Simulation summary

compound; space group; system; functional; remark; result
Cr2Co3H6; C2/m; -; DFT-r2SCAN; -; "D_calc 6.35 g/cc; energy relative to competing phases 113 meV atom⁻¹; E_coh 3.09 eV atom⁻¹; total DOS at the Fermi energy 0.27 per eV per atom"
Cu2ZnGe2; Cmmm, no. 65; -; DFT-r2SCAN; -; formation enthalpy 0.12 eV atom⁻¹
TiP3N6; P21/c; -; r2SCAN+rVV10; -; volume 10.5 A^3/atom
Ba3Sb2; Pnma, no. 62; -; DFT-r2SCAN; -; high-frequency dielectric constant ε_∞ (r2SCAN) 8.73
Au4BeCd3; I4/mmm, no. 139; (110)-oriented surface; r2SCAN+rVV10; perhaps lowered by a distortion; E_surf 0.95 J/m^2
Lu6MnCo9Si2; P-3m1, no. 164; -; DFT-r2SCAN; -; volume 14.8 A^3/atom
Ge2Sb; R-3m; (0001) surface; DFT-r2SCAN; -; VBM depth below vacuum 5.02 eV
CoAl2; C2/c; no spin; DFT-r2SCAN; -; calculated energy band gap 0.00 eV